DFT results

| Compound | Space group | measured | Method | Remark | Result |
|---|---|---|---|---|---|
| body-centered cubic Mo | - | C44 = 110 GPa (bcc, single crystal, 298 K) | GGA-PBE | - | elastic stiffness c44 103.4 GPa |
| KSbN<sub>2</sub>O<sub>8</sub> | R-3 | - | PET-OMat-S (machine-learned potential) | - | elastic stiffness c44 30.07 GPa; Hill-averaged Poisson ratio 0.195; longitudinal wave velocity of the polycrystalline aggregate 4.884 km/s; polycrystalline transverse sound velocity 3.008 km/s; Debye temperature from elastic constants 427.8 K |
| TiSi5N8 | F-43m | - | GGA-PBEsol | - | elastic stiffness c44 230.2 GPa; Hill-averaged Poisson ratio 0.241; longitudinal wave velocity of the polycrystalline aggregate 11.35 km/s; polycrystalline transverse sound velocity 6.629 km/s; Debye temperature from elastic constants 1062 K |
| LaMnPb<sub>2</sub> | I4/mmm | - | PET-OMat-S (machine-learned potential) | not the ground state | elastic stiffness c44 24.54 GPa; Hill-averaged Poisson ratio 0.280; longitudinal wave velocity of the polycrystalline aggregate 2.949 km/s; polycrystalline transverse sound velocity 1.630 km/s; Debye temperature from elastic constants 178.6 K |